r2SCAN+rVV10//rev-vdW-DF2 gives the reaction Ru(MeCp)2* → Ru(cyclo[C(CH2)CHCHCHCH])(MeCp)* + H* on Ru(0001) precovered with 7.5 CO per nm² (surface cell area 1.59 nm²) (remark: the same calculation in rev-vdW-DF2 missed its lab check on clean surfaces' barriers; any barrier to entering the layer is left out) an ETS relative to the gas-phase reactant of -1.65 eV.

HSEsol gives an As antisite on the B site adjacent to an As antisite on the B site in zincblende BAs (most stable configuration of each charge state) (remark: not checked against measurements) a donor level (1+/0) above Ev of 0.95 eV, a pressure coefficient of ε(+1/0) − EV of -2 meV/GPa and a pressure coefficient of the (+1/0) transition level relative to the conduction band, as depth below the CBM of -5 meV/GPa.

transition-state theory on PBEsol with r2SCAN+rVV10's prefactor gives an individual Cr adatom on the (2×1) reconstruction of Si(100) with all dimer atoms singly H-terminated (remark: the same calculation in r2SCAN+rVV10 missed its lab check on barriers; the adatom is metastable, as it's lower once it enters or rearranges the surface; it lies within the top layers, so is no ordinary adatom; assumes that the spin changes freely along the path) a per-path rate constant for hopping in the lowest-barrier direction at 25 °C of 0.15 s⁻¹, a per-path rate constant for hopping in the lowest-barrier direction at 100 °C of 75 s⁻¹, a per-path rate constant for hopping in the lowest-barrier direction at 250 °C of 92000 s⁻¹ and a per-path rate constant for hopping in the lowest-barrier direction at 400 °C of 4.7e+06 s⁻¹.

rev-vdW-DF2//r2SCAN+rVV10 gives the reaction Sc* + F* + SiI4(g) → ScI* + SiFI3(g) at a top Sc atom (originally bonded to 6 F) on sixfold-coordinated site on ScF3(100) (1.62 nm² surface cell) (remark: not checked against measurements) a reaction energy of ligand uptake of -0.20 eV.

r²SCAN gives S on N's site next to a vacancy of N in wurtzite GaN in P63mc (in its lowest form at each charge) (remark: not checked against measurements) a min eig(Pij), elastic dipole tensor, q = +1, EF − E_VBM = 0 (positive for expansion) of 9.5 eV, an elastic dipole P_mid (intermediate eigenvalue, positive for outward expansion of the crystal), charge +1, EF = VBM of 12.0 eV and an elastic dipole tensor, max. principal value (q = +1, EF at VBM, > 0 for expansion) of 19.6 eV.

DD-RSH-CAM gives Hf-site Li in tetragonal HfO2 in P42/nmc (remark: not converged with the cell's size) a ZPL of the conduction-band-to-defect transition (initial charge state +2) of 5.82 eV, a relaxation energy E_rel (electron capture, initial charge +2) of 2.79 eV, a vertical emission energy for radiative electron capture by the +2 state of 3.02 eV and an emission FWHM at 300 K for electron capture in charge state +2 of 1.14 eV.

ωB97X-D3(BJ) predicts that the transition state of the gas-phase protolysis Ti(N(CH3)2)4 + (CH3)2NNH2 → Ti(CH3N(CH3)NH)(N(CH3)2)3 + HN(CH3)2 (singlet pathway) has a magnitude of the imaginary vibrational frequency of 1168 cm⁻¹ and a Hirshfeld fragment charge (first reactant) of -0.12 e.

HSE predicts that a substitutional N atom adjacent to a substitutional C atom in diamond-cubic Ge in Fd-3m (at the measured lattice, charge 0, C3v symmetry, local vibrational mode: the 2nd highest of 3, 2-fold degenerate) (remark: the cell may be too small) has a harmonic mode frequency ω (64-site supercell, Brillouin zone sampled at one point) of 588 cm⁻¹.

r²SCAN gives cubic In2O3 (space group Ia-3) in which Br replaces 1.04% of the O atoms (4.8×10²⁰ cm⁻³) (neutral dopants on a regular lattice, r2SCAN cell of the dopant-free crystal) (remark: the same calculation in HSE06 missed its lab check) a spin-orbit correction to the optical effective mass m*_opt in a rigid-band model of the pristine host at equal electron density of 0.0 %.

B2GP-PLYP-D3(BJ)//ωB97X-D3(BJ) gives NCO⁻ formation from gaseous Y(NCO)3 by electron-induced ion-pair dissociation, leaving Y(NCO)2⁺ (remark: not checked against measurements) a 0 K thermochemical limit for the reaction of 8.20 eV.

LAK on r2SCAN geometries gives an O atom (bonded to 1 In and 2 Ga; to 2 In and 2 Ga without the defect; 1.53 Å from the defect) at interstitial H (charge -1; as a hydroxyl; nearest metals Ga at 2.3 Å, In at 2.3 Å, In at 2.6 Å, In at 2.9 Å and Ga at 2.9 Å) in amorphous In-Ga-Zn-O (In:Ga:Zn = 3:2:1) (remark: such values missed their lab check; a learned potential made the glass; it may ionize in a larger cell; metals trap two of the electrons, and in HSE06 such forms are almost never as stable as charge +1) an electric quadrupole coupling constant C_Q of the O-17 nucleus of -4.41 MHz.

r2SCAN+rVV10 predicts that a shorted capacitor of polar (Pca21) Hf0.5Zr0.5O2 (001) between Mo(110) electrodes (8 cation planes thick, ordered alloy, bcc Mo strained to fit the film, abrupt single-domain model, polarization counted from cubic fluorite, with Ta in place of the metal of the electrode's first plane at its top interface, polarized toward the top interface, at the interface that the polarization points away from) (remark: not checked against measurements) has an area-normalised count of contacts from film hafnium to electrode molybdenum of 12.6 per nm², a shortest contact distance between film Hf and electrode Mo atoms of 2.93 Å and a mean contact distance d(Hf_film–Mo_electrode) of 3.40 Å.